With DFT-r2SCAN, we obtain for SrCaAg [Pnma] a mean Bader basin volume (Sr) of 25.5 Å³, a mean Bader basin volume (Ca) of 19.8 Å³ and a mean Bader basin volume (Ag) of 56.5 Å³.
Calculations on YGe [I4_1/amd] with DFT-r2SCAN yield a mean Bader basin volume (Y) of 16.9 Å³ and a mean Bader basin volume (Ge) of 28.8 Å³.
With DFT-r2SCAN, we obtain for Ca2LaNi [Amm2] a mean Bader basin volume (Ca) of 25.1 Å³, a mean Bader basin volume (La) of 31.4 Å³ and a mean Bader basin volume (Ni) of 33.5 Å³.
With DFT-r2SCAN, we obtain for PdZn [C2/m] a mean Bader basin volume (Pd) of 16.7 Å³ and a mean Bader basin volume (Zn) of 11.6 Å³.
Calculations on Li6BiSb [R-3m] with DFT-r2SCAN yield a mean Bader basin volume (Li) of 4.0 Å³, a mean Bader basin volume (Bi) of 61.1 Å³ and a mean Bader basin volume (Sb) of 60.0 Å³.
With DFT-r2SCAN, we obtain for Mg3RhZn8 [R3m] a mean Bader basin volume (Mg) of 6.2 Å³, a mean Bader basin volume (Rh) of 22.5 Å³ and a mean Bader basin volume (Zn) of 17.4 Å³.
With DFT-r2SCAN, we obtain for Rh8Pt [I4/mmm] a mean Bader basin volume (Rh) of 13.7 Å³ and a mean Bader basin volume (Pt) of 15.8 Å³.
With DFT-r2SCAN, we obtain for Ti2RhIn [P4/mmm] a mean Bader basin volume (Ti) of 11.7 Å³, a mean Bader basin volume (Rh) of 20.6 Å³ and a mean Bader basin volume (In) of 24.2 Å³.
With r²SCAN+rVV10, we obtain for Tl2BiP2S7 [C2/c] a mean Bader basin volume (Tl) of 32.0 Å³, a mean Bader basin volume (Bi) of 21.2 Å³, a mean Bader basin volume (P) of 10.1 Å³ and a mean Bader basin volume (S) of 28.3 Å³.
With DFT-r2SCAN, we obtain for Sr2IrIn3 [P6_3/mmc] a mean Bader basin volume (Sr) of 19.9 Å³, a mean Bader basin volume (Ir) of 30.6 Å³ and a mean Bader basin volume (In) of 26.8 Å³.
Calculations on CsCdRhF6 [Imma] with DFT-r2SCAN yield a mean Bader basin volume (Cs) of 40.1 Å³, a mean Bader basin volume (Cd) of 14.3 Å³, a mean Bader basin volume (Rh) of 12.2 Å³ and a mean Bader basin volume (F) of 15.3 Å³.
Calculations on ScZn2 [P-62m] with DFT-r2SCAN yield a mean Bader basin volume (Sc) of 11.9 Å³ and a mean Bader basin volume (Zn) of 19.5 Å³.